Calculated properties

## interstitial O at the Σ5 (210)[001] symmetric tilt grain boundary in fcc Cu, one O atom per 0.14 nm² of boundary, pulled along its normal at 0 K with the lateral lattice held, 30-site bicrystal 3.6 Å across at its narrowest with boundaries 12 Å apart
DFT-PBEsol results
remark: not checked against measurements
last normal stress before it first gives way: 6.6 GPa